Simulation summary

When Al₂S₃ (dialuminum trisulfide) [R3̄c, #167] is calculated with DFT-PBEsol, the lattice constant a is 6.029 Å, the lattice constant c is 16.32 Å, the density is 2.913 g/cm³, the mean distance to the nearest neighbour is 2.373 Å and the shortest distance between two atoms is 2.373 Å. In the lab, Al2S3 (R-3c) shows a density of 2.36 g/cm³ (γ).